Computed values

Mo7Ni (No. 229) / HSEsol / mean density of states in a window of roughly ±0.4 eV centred on E_F 0.561 states/eV per atom
GaAlBi2 (R3m), Sb substituting for Bi (next to 3 Al and 1 Ga), 1 in 14 / r2SCAN / mean density of states in a window of roughly ±0.4 eV centred on E_F 0.059 states/eV per atom
NaLi3B4C4 (No. 187) / HSE06 / mean density of states in a window of roughly ±0.4 eV centred on E_F 0.020 states/eV per atom / Hill shear modulus 113.9 GPa / isotropic Young's modulus in the Voigt–Reuss–Hill (VRH) scheme 274.7 GPa / elastic tensor component C11 619.7 GPa / elastic tensor component C12 93.17 GPa / elastic tensor component C13 -5.35 GPa
Sn2GeSi9 (P3m1), neutral Si vacancy (site 3 of 9), 48-atom cell / HSE06 / mean density of states in a window of roughly ±0.4 eV centred on E_F 0.145 states/eV per atom
Mg15Si (No. 187), neutral native Si interstitial, 48-atom supercell / r2SCAN / mean density of states in a window of roughly ±0.4 eV centred on E_F 0.372 states/eV per atom
TlAuSe (No. 12), substitutional Bi on the Se site, 1 out of 12 / HSE06 / mean density of states in a window of roughly ±0.4 eV centred on E_F 0.090 states/eV per atom
2H-NbSe2, substitutional Bi on the Se site, 1 out of 36 / r²SCAN+D3(BJ) (remark: doubtful: the cells may differ in a second way, such as a distortion that only some of them made, so their differences needn't come from the stated change) / mean density of states in a window of roughly ±0.4 eV centred on E_F 0.650 states/eV per atom
BaTi4O6 (No. 123), neutral missing Ti atom (4-fold site), 33-atom supercell / PBEsol / mean density of states in a window of roughly ±0.4 eV centred on E_F 0.381 states/eV per atom
Hf3Te (No. 1) / PBEsol / mean density of states in a window of roughly ±0.4 eV centred on E_F 0.674 states/eV per atom
Ta3Pd7Au2 (I4/mmm), neutral Ta vacancy (next to 12 Pd), 24-atom cell / PBEsol / mean density of states in a window of roughly ±0.4 eV centred on E_F 0.540 states/eV per atom
AuAg4CuSn4 (No. 6) / WC / mean density of states in a window of roughly ±0.4 eV centred on E_F 0.328 states/eV per atom
IrPd3Ge2Si2 (No. 6), substitutional As on the Ge site (site 2 of 2), As doping level: 12.5% / optB88-vdW / mean density of states in a window of roughly ±0.4 eV centred on E_F 0.277 states/eV per atom
ZrMn4In (F-43m), Sc substituting for Zr, 1 in 4 / PBEsol / mean density of states in a window of roughly ±0.4 eV centred on E_F 1.308 states/eV per atom / spin polarisation near the Fermi level 21.33 % / cell spin magnetic moment 6.522 μB / maximum spin magnetic moment on a single atom 0.822 μB
V7Al (R-3m), Zn substituting for Al, 1 in 4 / r²SCAN+D3(BJ) / mean density of states in a window of roughly ±0.4 eV centred on E_F 1.228 states/eV per atom
ZrNb3C3 (R3m) / r²SCAN+SOC / mean density of states in a window of roughly ±0.4 eV centred on E_F 0.520 states/eV per atom
Sc2ZrNi4Si4 (No. 71), substitutional Pb on the Si site (6-fold site), 1 out of 16 / PBEsol / mean density of states in a window of roughly ±0.4 eV centred on E_F 0.542 states/eV per atom
Zn4In4GaGe3 (No. 1) / r2SCAN / mean density of states in a window of roughly ±0.4 eV centred on E_F 0.334 states/eV per atom
Nb3Rh (No. 223), substitutional Cu on the Rh site, 1 out of 8 / HSE06 / mean density of states in a window of roughly ±0.4 eV centred on E_F 0.610 states/eV per atom
Ta3Nb2CrC6 (No. 156) / HSE06 / mean density of states in a window of roughly ±0.4 eV centred on E_F 0.248 states/eV per atom / spin polarisation near the Fermi level -10.12 % / maximum spin magnetic moment on a single atom 2.491 μB
BaNiRuGe2 (I-4m2) / HSE06 / mean density of states in a window of roughly ±0.4 eV centred on E_F 0.247 states/eV per atom
Ta2RuCo5 (Cmmm) / rev-vdW-DF2 / mean density of states in a window of roughly ±0.4 eV centred on E_F 1.110 states/eV per atom
CaF2-type NiSi2, neutral missing Ni atom, 24-atom supercell / PBEsol / mean density of states in a window of roughly ±0.4 eV centred on E_F 0.288 states/eV per atom
Mg15Sb (No. 187) / optB88-vdW / mean density of states in a window of roughly ±0.4 eV centred on E_F 0.410 states/eV per atom
SrRh4P3 (P4/mmm) / HSE06 / mean density of states in a window of roughly ±0.4 eV centred on E_F 0.266 states/eV per atom